compound	symmetry	functional	calculated direct band gap [eV]
NaCdP	P63mc	HSE06@PBE	0.786
thortveitite-type Zn₂V₂O₇	-	GW (G₀W₀@PBE)	3.889